DFT results

With DFT (r2SCAN), we obtain for the Hf-Mo-Co compound Hf$_{2}$MoCo [P4/mmm] (remark: metallic, and in good metals electrons carry most of the heat) a ratio of bulk to shear moduli (K/G) of 2.35, a longitudinal speed of sound of 4.42 km s⁻¹, a shear-wave speed c$_{s}$ of 2.30 km s⁻¹, a Debye velocity of 2.57 km s⁻¹, a Debye temperature T$_{D}$ of 298 K and a lower limit of lattice thermal conductivity of 0.76 W/(m·K).
With DFT (r2SCAN), we obtain for the Ti-Mn-Cu compound Ti$_{6}$MnCu [I4/mmm] (remark: metallic, and in good metals electrons carry most of the heat) a ratio of bulk to shear moduli (K/G) of 2.00, a longitudinal speed of sound of 5.96 km s⁻¹, a shear-wave speed c$_{s}$ of 3.26 km s⁻¹, a Debye velocity of 3.64 km s⁻¹, a Debye temperature T$_{D}$ of 435 K and a lower limit of lattice thermal conductivity of 1.1 W/(m·K).
With r2SCAN+U, we obtain for BaInMoF6 [P-3] a ratio of bulk to shear moduli (K/G) of 2.58, a longitudinal speed of sound of 3.07 km s⁻¹, a shear-wave speed c$_{s}$ of 1.55 km s⁻¹, a Debye velocity of 1.74 km s⁻¹, a Debye temperature T$_{D}$ of 199 K and a lower limit of lattice thermal conductivity of 0.51 W/(m·K).
Calculations on Sr$_{2}$BiAs$_{2}$ (strontium bismuth arsenide) [P4/mbm] with r2SCAN+rVV10 (remark: metallic, and in good metals electrons carry most of the heat) yield a ratio of bulk to shear moduli (K/G) of 2.00, a longitudinal speed of sound of 3.61 km s⁻¹, a shear-wave speed c$_{s}$ of 1.98 km s⁻¹, a Debye velocity of 2.21 km s⁻¹, a Debye temperature T$_{D}$ of 215 K and a lower limit of lattice thermal conductivity of 0.45 W/(m·K).
With DFT (r2SCAN), we obtain for Sc8GeSe4S3 [R-3m] (remark: metallic, and in good metals electrons carry most of the heat) a ratio of bulk to shear moduli (K/G) of 1.62, a longitudinal speed of sound of 6.08 km s⁻¹, a shear-wave speed c$_{s}$ of 3.54 km s⁻¹, a Debye velocity of 3.93 km s⁻¹, a Debye temperature T$_{D}$ of 435 K and a lower limit of lattice thermal conductivity of 1.0 W/(m·K).
With r2SCAN+rVV10, we obtain for CrTiSe$_{4}$ (chromium titanium selenide) [P2/m] (remark: metallic, and in good metals electrons carry most of the heat) a ratio of bulk to shear moduli (K/G) of 1.89, a longitudinal speed of sound of 3.62 km s⁻¹, a shear-wave speed c$_{s}$ of 2.02 km s⁻¹, a Debye velocity of 2.25 km s⁻¹, a Debye temperature T$_{D}$ of 242 K and a lower limit of lattice thermal conductivity of 0.56 W/(m·K).
With DFT (r2SCAN), we obtain for KAsF6 [R-3] a ratio of bulk to shear moduli (K/G) of 1.84, a longitudinal speed of sound of 3.25 km s⁻¹, a shear-wave speed c$_{s}$ of 1.82 km s⁻¹, a Debye velocity of 2.03 km s⁻¹, a Debye temperature T$_{D}$ of 251 K and a lower limit of lattice thermal conductivity of 0.67 W/(m·K).
Calculations on HfPd5Al4 [P4/mmm] with DFT (r2SCAN) (remark: metallic, and in good metals electrons carry most of the heat) yield a ratio of bulk to shear moduli (K/G) of 3.17, a longitudinal speed of sound of 5.11 km s⁻¹, a shear-wave speed c$_{s}$ of 2.41 km s⁻¹, a Debye velocity of 2.71 km s⁻¹, a Debye temperature T$_{D}$ of 327 K and a lower limit of lattice thermal conductivity of 0.91 W/(m·K).
Calculations on Pr$_{3}$Cu$_{3}$Sb$_{4}$ (praseodymium copper antimonide) [I-43d] with DFT (r2SCAN) yield a ratio of bulk to shear moduli (K/G) of 1.50, a longitudinal speed of sound of 4.33 km s⁻¹, a shear-wave speed c$_{s}$ of 2.58 km s⁻¹, a Debye velocity of 2.85 km s⁻¹, a Debye temperature T$_{D}$ of 296 K and a lower limit of lattice thermal conductivity of 0.64 W/(m·K).
With DFT (r2SCAN), we obtain for YGe (yttrium germanide) [I4$_{1}$/amd] (remark: metallic, and in good metals electrons carry most of the heat) a ratio of bulk to shear moduli (K/G) of 2.54, a longitudinal speed of sound of 4.65 km s⁻¹, a shear-wave speed c$_{s}$ of 2.36 km s⁻¹, a Debye velocity of 2.65 km s⁻¹, a Debye temperature T$_{D}$ of 278 K and a lower limit of lattice thermal conductivity of 0.65 W/(m·K).
Calculations on MoTeSe [P6$_{3}$mc] with r2SCAN+rVV10 yield a ratio of bulk to shear moduli (K/G) of 1.39, a longitudinal speed of sound of 3.50 km s⁻¹, a shear-wave speed c$_{s}$ of 2.12 km s⁻¹, a Debye velocity of 2.35 km s⁻¹, a Debye temperature T$_{D}$ of 246 K and a lower limit of lattice thermal conductivity of 0.53 W/(m·K).
Calculations on CaZrAs (calcium zirconium arsenide) [P4/nmm] with DFT (r2SCAN) (remark: metallic, and in good metals electrons carry most of the heat) yield a ratio of bulk to shear moduli (K/G) of 1.58, a longitudinal speed of sound of 5.23 km s⁻¹, a shear-wave speed c$_{s}$ of 3.06 km s⁻¹, a Debye velocity of 3.40 km s⁻¹, a Debye temperature T$_{D}$ of 354 K and a lower limit of lattice thermal conductivity of 0.77 W/(m·K).
With r2SCAN+U, we obtain for Ba$_{5}$Cr$_{3}$O$_{13}$ (barium chromium oxide) [P2$_{1}$] a ratio of bulk to shear moduli (K/G) of 2.32, a longitudinal speed of sound of 4.34 km s⁻¹, a shear-wave speed c$_{s}$ of 2.27 km s⁻¹, a Debye velocity of 2.54 km s⁻¹, a Debye temperature T$_{D}$ of 291 K and a lower limit of lattice thermal conductivity of 0.73 W/(m·K).
With DFT (r2SCAN), we obtain for the Co-Ni compound Co$_{3}$Ni$_{4}$ [I4/mmm] (remark: metallic, and in good metals electrons carry most of the heat) a ratio of bulk to shear moduli (K/G) of 2.14, a longitudinal speed of sound of 6.25 km s⁻¹, a shear-wave speed c$_{s}$ of 3.35 km s⁻¹, a Debye velocity of 3.74 km s⁻¹, a Debye temperature T$_{D}$ of 507 K and a lower limit of lattice thermal conductivity of 1.5 W/(m·K).
Calculations on La$_{2}$ZnSb$_{4}$ (lanthanum zinc antimonide) [P-4m2] with r2SCAN+rVV10 (remark: metallic, and in good metals electrons carry most of the heat) yield a ratio of bulk to shear moduli (K/G) of 1.91, a longitudinal speed of sound of 3.93 km s⁻¹, a shear-wave speed c$_{s}$ of 2.18 km s⁻¹, a Debye velocity of 2.43 km s⁻¹, a Debye temperature T$_{D}$ of 237 K and a lower limit of lattice thermal conductivity of 0.50 W/(m·K).
With DFT (r2SCAN), we obtain for the V-Mo compound VMo$_{11}$ [Immm] (remark: metallic, and in good metals electrons carry most of the heat) a ratio of bulk to shear moduli (K/G) of 2.16, a longitudinal speed of sound of 6.59 km s⁻¹, a shear-wave speed c$_{s}$ of 3.53 km s⁻¹, a Debye velocity of 3.94 km s⁻¹, a Debye temperature T$_{D}$ of 471 K and a lower limit of lattice thermal conductivity of 1.2 W/(m·K).
With DFT (r2SCAN), we obtain for Mn$_{3}$N$_{2}$ (manganese nitride) [R-3c] a ratio of bulk to shear moduli (K/G) of 1.55, a longitudinal speed of sound of 5.79 km s⁻¹, a shear-wave speed c$_{s}$ of 3.41 km s⁻¹, a Debye velocity of 3.78 km s⁻¹, a Debye temperature T$_{D}$ of 510 K and a lower limit of lattice thermal conductivity of 1.4 W/(m·K).
Calculations on Y$_{3}$Ir$_{2}$Ge$_{3}$ (yttrium iridium germanide) [Cmcm] with DFT (r2SCAN) (remark: metallic, and in good metals electrons carry most of the heat) yield a ratio of bulk to shear moduli (K/G) of 2.04, a longitudinal speed of sound of 4.61 km s⁻¹, a shear-wave speed c$_{s}$ of 2.51 km s⁻¹, a Debye velocity of 2.80 km s⁻¹, a Debye temperature T$_{D}$ of 307 K and a lower limit of lattice thermal conductivity of 0.73 W/(m·K).
Calculations on Sc$_{4}$PSe$_{3}$ [I4/mmm] with DFT (r2SCAN) (remark: metallic, and in good metals electrons carry most of the heat) yield a ratio of bulk to shear moduli (K/G) of 1.63, a longitudinal speed of sound of 5.92 km s⁻¹, a shear-wave speed c$_{s}$ of 3.44 km s⁻¹, a Debye velocity of 3.81 km s⁻¹, a Debye temperature T$_{D}$ of 419 K and a lower limit of lattice thermal conductivity of 0.97 W/(m·K).
Calculations on the Ta-V-Mo compound TaV$_{4}$Mo [F-43m] with DFT (r2SCAN) (remark: metallic, and in good metals electrons carry most of the heat) yield a ratio of bulk to shear moduli (K/G) of 2.66, a longitudinal speed of sound of 6.03 km s⁻¹, a shear-wave speed c$_{s}$ of 3.02 km s⁻¹, a Debye velocity of 3.39 km s⁻¹, a Debye temperature T$_{D}$ of 413 K and a lower limit of lattice thermal conductivity of 1.1 W/(m·K).
With DFT (r2SCAN), we obtain for Ti8C3N [P63mc] (remark: metallic, and in good metals electrons carry most of the heat) a ratio of bulk to shear moduli (K/G) of 1.89, a longitudinal speed of sound of 7.79 km s⁻¹, a shear-wave speed c$_{s}$ of 4.34 km s⁻¹, a Debye velocity of 4.83 km s⁻¹, a Debye temperature T$_{D}$ of 612 K and a lower limit of lattice thermal conductivity of 1.7 W/(m·K).
Calculations on Nb$_{5}$S$_{2}$ (niobium sulfide) [C2/c] with DFT (r2SCAN) (remark: metallic, and in good metals electrons carry most of the heat) yield a ratio of bulk to shear moduli (K/G) of 3.31, a longitudinal speed of sound of 5.91 km s⁻¹, a shear-wave speed c$_{s}$ of 2.74 km s⁻¹, a Debye velocity of 3.09 km s⁻¹, a Debye temperature T$_{D}$ of 362 K and a lower limit of lattice thermal conductivity of 0.98 W/(m·K).
With r2SCAN+U, we obtain for K$_{2}$MnV$_{4}$O$_{12}$ (potassium manganese vanadium oxide) [P2$_{1}$/c] a ratio of bulk to shear moduli (K/G) of 1.63, a longitudinal speed of sound of 4.51 km s⁻¹, a shear-wave speed c$_{s}$ of 2.62 km s⁻¹, a Debye velocity of 2.91 km s⁻¹, a Debye temperature T$_{D}$ of 343 K and a lower limit of lattice thermal conductivity of 0.85 W/(m·K).
With DFT (r2SCAN), we obtain for Na2PdSe2 [Cmc21] a ratio of bulk to shear moduli (K/G) of 2.47, a longitudinal speed of sound of 3.49 km s⁻¹, a shear-wave speed c$_{s}$ of 1.79 km s⁻¹, a Debye velocity of 2.00 km s⁻¹, a Debye temperature T$_{D}$ of 211 K and a lower limit of lattice thermal conductivity of 0.49 W/(m·K).